First-principles data

| Crystal | Symmetry | Functional | Density of states at the Fermi level [per eV per atom] |
|---|---|---|---|
| Ce2Ni3Si5 | Ibam, No. 72 | r²SCAN | 0.64 |
| antiperovskite Co3CuN | - | r²SCAN | 0.34 |
| MnZn2 | P-62m, No. 189 | r²SCAN | 0.33 |
| Ta3Sn | P4/mmm, No. 123 | r²SCAN | 0.90 |
| NbPd15Zn4 | P4/mmm | r²SCAN | 0.89 |
| Mg2CoGa8 | P4/mmm, No. 123 | r²SCAN | 0.35 |
| Ta9Te8 | P1 | r²SCAN | 0.39 |
| Bi2CuMnSe5 | Cmc21, No. 36 | r2SCAN+rVV10 | 0.34 |
| Sr2Au2Ga | C2/m | r²SCAN | 0.67 |
| W2Rh5Pt | Amm2, No. 38 | r²SCAN | 0.78 |
| Ba3In2 | I4/mmm | r²SCAN | 0.42 |
| Pt3Ga2As | Cmcm | r²SCAN | 0.39 |